Cs2KMoBr6 (Fm-3m)
functional: an independent-particle absorption spectrum (r2SCAN+U+rVV10)
limiting solar efficiency of a film 30 nm thick: 0.0 %

Cd4BeTe5 (I-4)
functional: an independent-particle absorption spectrum (r2SCAN, shifted to G0W0's gap)
limiting solar efficiency of a film 30 nm thick: 4.58 %
calculated height of the onset of absorption above the band gap: 0.03 eV
birefringence at 589 nm: 0.012
refractive index at 589 nm: 2.91

CdGaPS (R3m)
functional: an independent-particle absorption spectrum (r2SCAN+rVV10, shifted to HSE06's gap)
limiting solar efficiency of a film 30 nm thick: 4.05 %
calculated height of the onset of absorption above the band gap: 0.06 eV
birefringence at 589 nm: 0.066
refractive index at 589 nm: 2.93